First-principles data

Calculations on N_O-H complex near the a-HfO2/a-In3GaZn2O8 interface (depth in a-In3GaZn2O8 = 0.5 Å, relative to interface 1) with TASK (remark: one site in one model; the glass itself may hold the carrier; the passivant doesn't stay bonded at the defect; includes a wider rearrangement of the stack; the same calculation in HSE06 missed its lab check) yield an ε(+6/0) − E_VBM, a-In3GaZn2O8 of 0.42 eV.

With DFT-r2SCAN, we obtain for O_i near the a-Al2O3/a-In3GaZn2O8 interface (z = 5.6 Å into a-Al2O3 (z = 0 at interface 1), bonding neighbors: q = 0, 1 Al + 1 O, and q = -2, 3 Al) (remark: one site in one model; a metastable level in HSE06; the defect moves or rebonds away from this site; its depth differs with its charge; the same calculation in HSE06 missed its lab check) an ε(0/-1) − E_VBM, a-In3GaZn2O8 of 0.98 eV and an ε(-1/-2) − E_VBM, a-In3GaZn2O8 of 1.09 eV.